crystal & space group & system & functional & remark & result \\
\hline
monoclinic ScGaCl6 & C2 & - & evGW@r2SCAN & - & calculated smallest direct gap 7.470 eV; median energy of the optical transitions 13.28 eV \\
rhombohedral La2PbI2 & R-3m & (001)-plane biaxial strain: +1% & HSE06+D3 & - & strain normal to the (001) plane -0.804 % \\
AlGa2N3 & P-3m1 & - & LDA & - & volume 15.2 Å³ per atom \\
monoclinic La2AgSi2 & C2/m & - & PBEsol & - & volume 23.4 Å³ per atom \\
B2 MnPd & - & (001) in-plane biaxial strain of +2.4%, no out-of-plane cell relaxation & PET-OMat-S (machine-learned potential) & not the ground state & energy relative to the unstrained cell 13.01 meV/atom; mean in-plane stress, positive in tension 5.502 GPa \\
Pb3Zn2Se2Te3 & Immm & - & MACE-MPA-0 (machine-learned potential) & without LO-TO splitting & highest zone-center phonon frequency 149 cm⁻¹ \\
orthorhombic La2Cu2AlGa5 & Amm2 & uniaxially strained by +2.4% along [001] & r2SCAN+D3(BJ)-ATM & - & density of states within about 0.2 eV of the Fermi level 0.304 states/eV per atom; energy relative to the unstrained cell 3.483 meV/atom; uniaxial stress, positive in tension 2.241 GPa \\
K3NaNb4O12 & Im-3m & -2.4% biaxial strain in the (111) plane & PBEsol & - & energy relative to the unstrained cell 15.86 meV/atom; mean in-plane stress, positive in tension -8.318 GPa \\
monoclinic Y5O7 & C2/m & uniaxially strained by +1.5% along [010] & PET-OMat-S (machine-learned potential) & - & volume 13.9 Å³ per atom \\
orthorhombic In7P3As3Sb & Imm2 & shear strain of +1.12% between the [100] and [001] directions & PBEsol & - & energy relative to the unstrained cell 0.382 meV/atom; shear stress 0.395 GPa \\
rhombohedral Y6IrS12 & R-3 & - & r²SCAN & doubtful: two programs disagree under PBEsol & largest spin moment on one atom 0.859 μB \\
Zr2Ga3 & Cmcm & - & optB86b-vdW & - & density of states within about 0.2 eV of the Fermi level 0.463 states/eV per atom \\